DFT results

compound & space group & case & theory & electron affinity [eV] \\
\hline
CuInSeS & Cc & (010) surface, CuS termination above In, from the bulk band edges & r2SCAN & 4.88 \\
Ca(H2SO4)2(HSO4)2 & P-1 & (010) surface, 2 H (out of H2O2) termination above 2 O (out of H2O2) and O, from the bulk band edges & HSE06 & 1.67 \\
Sr3ZnTa2O9 & P-3m1 & (10-11) surface, ending in half a plane of ZnO2 over SrO, from the bulk band edges & r2SCAN & 2.08 \\
FeC6H2O4N2·2H2O & P-1 & (010) surface, H termination above O, H and O, from the bulk band edges & HSE06 & 4.24 \\
Sr2CaTeO6 & P21/c & (010) surface, O termination above O and SrO, from the bulk band edges & HSE06 & 2.15 \\
CsHg5Cl11 & C2/m & (11-1) surface, a half layer of CsCl2 termination above Cl, from the bulk band edges & HSE06 & 3.60 \\
BiInO3 & Pna21 & (100) surface, ending in O over O and Bi, from the bulk band edges & r2SCAN & 2.92 \\
BaPdF4 & I4/mcm & (112) surface, F termination above 2 F, from the bulk band edges & HSE06 & 3.86 \\